DFT results

Calculations on cubic La3Ga5O12 (lanthanum gallium garnet) [Ia-3d, #230] (T = 300 K) with r²SCAN yield a frequency at 50% cumulative lattice thermal conductivity of 44 cm^-1 and a frequency at 90% cumulative lattice thermal conductivity of 94 cm^-1.
With HSE06 + spin-orbit coupling, we obtain for electrons in LaMgB3O7 [Cmme] a S (900 K, doping 1e+18 cm⁻³) of -779 μV/K, a S (900 K, doping 1e+19 cm⁻³) of -581 μV/K, a S (900 K, doping 1e+20 cm⁻³) of -382 μV/K and a S (900 K, doping 1e+21 cm⁻³) of -186 μV/K.
With r²SCAN, we obtain for Au-197 Mossbauer data on triclinic intermetallic Cu8Au2Ga [P-1, #2] a quadrupole splitting (QS) at the Au site of 0.42 mm/s, a principal EFG component V_zz at the Au site of 3.86 ×10²¹ V/m² and a η of the EFG at Au of 0.29.
Calculations on scheelite lutetium niobate [I4_1/a, #88] with r²SCAN yield a polaron mass for holes of 8.6 m_e.
Calculations on the 197Au Mössbauer spectrum of UAuSi [P-6m2] with r²SCAN yield a quadrupole splitting (QS) at the Au site of 2.67 mm/s, a principal EFG component V_zz at the Au site of 25.1 ×10²¹ V/m² and a η of the EFG at Au of 0.10.
With HSE06 + spin-orbit coupling, we obtain for trigonal ordered Mg0.2Zn0.8Te [P3m1, #156] a σ_aa/τ at zero doping and T = 900 K of 1.4e-05 ×10¹⁸ per Ω m s and an undoped conductivity σ along lattice vector c divided by scattering time τ at 900 K of 5.3e-06 ×10¹⁸ per Ω m s.
With r2SCAN with HSE06 band edges, we obtain for Zr-site Ni (Ni_Zr) in K2NiF4-type Ba2ZrO4 (at the chemical potential limit most favorable to the defect) (remark: further charges may be stable) a formation energy for E_F in the middle of the band gap of 0.09 eV.
With HSE06 + spin-orbit coupling, we obtain for tetragonal CuAl3As2Se2 [P-4m2, #115] a Seebeck coefficient S (undoped, DOS scattering, 900 K) of -853 μV/K.
With r²SCAN, we obtain for rhombohedral TlCd(NO2)3 [R3, #146] an rms displacement of Tl along c at 298 K of 0.172 angstrom, an rms vibrational amplitude of thallium in a direction perpendicular to c at 298 K of 0.184 angstrom, an rms displacement of Cd along c at 298 K of 0.110 angstrom, an rms vibrational amplitude of cadmium in a direction perpendicular to c at 298 K of 0.114 angstrom, an rms displacement of N along c at 298 K of 0.133 angstrom and an rms vibrational amplitude of nitrogen in a direction perpendicular to c at 298 K of 0.132 angstrom.
Calculations on holes in YNbPd2Sn2 [Pmn21] with r2SCAN + spin-orbit coupling (remark: The undoped crystal's own electrons and holes change the coefficient by 10 μV/K or more up to 10¹⁹ per cm³ at 600 K and up to 10²⁰ at 900 K, and the second set's often at heavier doping and lower temperature too. Those values, of which some even have their sign reversed, hang on the gap, and on giving electrons and holes the same relaxation time. HSE06 gives these bands a gap of 0.54 eV) yield a S (900 K, doping 1e+18 cm⁻³) of -59 μV/K and a S (900 K, doping 1e+19 cm⁻³) of 19 μV/K.
With r²SCAN, we obtain for the 197Au Mössbauer spectrum of LiAuAl [P63/mmc] a quadrupole splitting (QS) at the Au site of 1.71 mm/s, a principal EFG component V_zz at the Au site of 16.1 ×10²¹ V/m² and a η of the EFG at Au of 0.00.
Calculations on tetragonal CsAs4F13 [I-4, #82] with r²SCAN yield a root-mean-square displacement of Cs along one axis at 298 K of 0.192 angstrom, a root-mean-square displacement of As along one axis at 298 K of 0.159 angstrom and a root-mean-square displacement of F along one axis at 298 K of 0.202 angstrom.